Calculated properties

Crystal & System & Theory & Remark & Result \\
\hline
V_S–N complex near the a-HfO2/1L-MoS2 interface & z = 1.5 Å into the MoS2 monolayer, with z = 0 at interface 1 & r²SCAN+rVV10 & one site in one model; the same calculation in HSE06 missed its lab check & Fermi level at the +1/0 charge-state crossover, relative to the monolayer MoS2 VBM 0.21 eV; Fermi level at the 0/-1 charge-state crossover, relative to the monolayer MoS2 VBM 0.68 eV \\
H interstitial near the amorphous Al2O3/monolayer MoS2 interface & 0.3 Å into monolayer MoS2 from interface 2, bonded to 1 O in charge state +1 and to 1 S in charge state -1 & HSE06+D3(BJ) & one site in one model; a metastable level; this method missed its lab check & Fermi level at the 0/-1 charge-state crossover, relative to the monolayer MoS2 VBM 1.91 eV; trap depth ε(0/-1) below the monolayer MoS2 CBM 0.21 eV; E(0/-1) − E_V, with E_V of amorphous Al2O3 3.04 eV; CTL (0/-1) depth below the a-Al2O3 CBM 2.40 eV \\